DFT results

Within r2SCAN ΔSCF on r2SCAN+rVV10 geometries, a C atom (in a molecule with no bond to the surface; bonded to 3 H and C; one of 3 alike) of intact adsorbed Sb(OEt)3 on SiO2(101) (α-cristobalite, single SiOH: 4.9 nm⁻²) (coverage = 0.61/nm2) (remark: its lab check passed, but had no case like this; less sure, as electrons probably drifted into a level that the hole pulls down) is found to have a core-level C 1s binding energy (from the vacuum level of the adsorbate-free surface, calibrated to one measured line) of 290.45 eV.